Q: What does r2SCAN give for trigonal Zr2CoCuSn2 [P3m1]?
A: The magnetization M is 0.0 μB per atom.

Task: estimate the r2SCAN result for orthorhombic PdAgAu14 [Amm2].
Answer: mean atomic volume 17 Å³ per atom

Task: estimate the r2SCAN result for tetragonal Sc2PtGe2 [P4/mbm].
Answer: 4p orbital population per Ge atom (occupied states) 3.1 and mean energy of the filled germanium 4p states measured from the Fermi level -3.79 eV

Q: What does r2SCAN give for orthorhombic Sc2PdGa3 [Fmmm]?
A: The real part of the dielectric constant at a wavelength of 633 nm is -2.0 and the imaginary part of the relative permittivity at 633 nm is 19.

Task: estimate the r2SCAN result for PbZr3O8 [I-42m].
Answer: compression modulus 178 GPa

Task: estimate the r2SCAN result for tetragonal ErZn12 [I4/mmm].
Answer: real part of the dielectric constant at a wavelength of 633 nm 3.3 and imaginary part of the relative permittivity at 633 nm 34

Task: estimate the r2SCAN result for Pd4Au5Bi [C2/m].
Answer: R(450 nm) 55 %, R(550 nm) 61 %, R(633 nm) 65 % and R(650 nm) 65 %

Task: estimate the r2SCAN result for orthorhombic SrPd2Ge [Pmmn].
Answer: CIELAB lightness 80, CIELAB red-green coordinate a* -3, CIELAB yellow-blue coordinate b* 13 and CIELAB chroma C* 13

Task: estimate the r2SCAN result for cubic FeCoGaSi [F-43m].
Answer: 4p orbital population per Ga atom (occupied states) 2.4, mean energy of the filled gallium 4p states measured from the Fermi level -5.35 eV, 3p orbital population per Si atom (occupied states) 2.8 and mean energy of the filled silicon 3p states measured from the Fermi level -5.30 eV

Task: estimate the r2SCAN result for 119Sn Mössbauer spectroscopy of tetragonal Sr2Ir4InSn3 [P-4m2].
Answer: average isomer shift relative to CaSnO3 or SnO2 1.57 mm/s

Task: estimate the r2SCAN result for tetragonal TaCrPt2 [P4/mmm].
Answer: magnetization M 0.6 μB per atom

Q: What does r2SCAN+rVV10 give for Sr2ScZrAs4 [P2/m]?
A: The R(450 nm) is 28 %, the R(550 nm) is 37 %, the R(633 nm) is 37 % and the R(650 nm) is 36 %.